First-principles data

formula; symmetry; case; functional; remark; result; measured
Cs2RuF2IBr3; Fmm2, no. 42; -; optB88-vdW; -; net magnetic moment μ 0.22 Bohr magnetons per atom; -
SrGaSiH; P3m1, no. 156; -; GW (G0W0@PBE); -; calculated band gap E_g 0.93 eV; -
HfPd5Cu2; C2/m, no. 12; neutral vacant copper site, 32-atom cell; HSE06; -; near-Fermi-level density of states (DOS, window half-width ≈ 0.4 eV) 0.141 states/eV per atom; -
Co2Pt; C2/m, no. 12; -; PBEsol; -; atomic volume 12.1 Å³ per atom; -
β-Co; -; (110) slab, 11.0 Å film; MEAM (force field); -; surface energy per unit area 2.09 J/m^2; Co (Fm-3m): mean surface energy 2.282 J/m² (high temperature, near melting point)
In2CrTeO8; Cmmm, no. 65; nitrogen dopant on an oxygen site (next to 1 Cr), 1 in 16; r2SCAN+rVV10; -; "net spin magnetization integrated over the cell 3 μB; maximum local spin moment 1.822 μB"; -
Ag2WSe4; I-42m, no. 121; sheet, 2 layers; LDA; -; valence band maximum below the vacuum level 5.40 eV; -
InGa2AsSb2; P3m1, no. 156; germanium dopant on a gallium site (site 2 of 4), 1 in 12; r2SCAN; -; "lattice parameter a 4.336 Å; c 21.39 Å; avg. dopant–NN distance (4 neighbors) 2.705 Å; atomic volume change ΔΩ/Ω_0 0.802 %"; -
CeRu2P2; I4/mmm, no. 139; sulfur dopant on a phosphorus site, 1 in 10; HSE06; -; near-Fermi-level density of states (DOS, window half-width ≈ 0.4 eV) 0.390 states/eV per atom; -
Mg3ZrIr4; Im-3m; -; r2SCAN; -; near-Fermi-level density of states (DOS, window half-width ≈ 0.4 eV) 0.313 states/eV per atom; -
Bi4Sb2Se4Te5; Cm, no. 8; sheet, 2 layers; SevenNet-0+D3(BJ) (machine-learned potential); -; cleaving energy 0.41 J/m^2; -
Sc6As2S; C2/m; (010) surface, 3.7 Å film; r2SCAN; -; WF 2.83 eV; -
CrPt5; P4/mmm, no. 123; (110) slab, 5.7 Å film; MS1; doubtful; WF 5.46 eV; -
VAu5; P2/m, no. 10; -; r2SCAN; -; compression modulus 145 GPa; -
Bi4STe4Se; Cm, no. 8; -; PBEsol+D3(BJ); doubtful: it includes the strain energy of another functional's geometry; heat of formation -0.28 eV per atom; -
TaW3Mo8; Immm, no. 71; (001) slab, 9.4 Å film; PBEsol; -; near-Fermi-level density of states (DOS, window half-width ≈ 0.2 eV) 1.073 states/eV per atom; -
HfSiC2; Pmc2_1, no. 26; -; PET-OMat-S (machine-learned potential); doubtful: the cell is unstable against strain in DFT; compression modulus 171 GPa; -
Hf3Cu4Si2; P-62m, no. 189; neutral hafnium-on-copper antisite defect (12-fold site), 27-atom cell, from the pure elements; HSE06; doubtful: it includes the strain energy of another functional's geometry; ΔE_f 1.72 eV; -
Zr2Ti4VN7; Imm2; C substituting for N (site 2 of 7), 14.3% C; rMS-RPBEl; -; near-Fermi-level density of states (DOS, window half-width ≈ 0.4 eV) 0.426 states/eV per atom; -
Ge6C; C2/m, no. 12; arsenic dopant on a germanium site (site 5 of 6), 1 in 24; GFN1-xTB (tight binding); -; near-Fermi-level density of states (DOS, window half-width ≈ 0.4 eV) 0.188 states/eV per atom; -
Sc3GaAlN5; R3m, no. 160; carbon dopant on a nitrogen site (site 4 of 5), 1 in 20; HSE06; doubtful: it includes the strain energy of another functional's geometry; substitutional energy 4.22 eV; -
MgHg3ZnTe5; R3m; -; HSE06; -; calculated minimum vertical band gap 0.560 eV; -
PdAuAg; C2, no. 5; (100) slab, 4.6 Å film; BEEF-vdW; doubtful; WF 5.26 eV; -
TiWMoAl; F-43m; (110) surface, 4.4 Å film; r2SCAN; -; calculated band gap E_g 0.00 eV; -